First-principles data

[HSE] rhombohedral BaBiO3 (R-3): theoretical width of the largest electronic gap close to E_F = 1.024 eV, theoretical occupied-unoccupied gap = 1.024 eV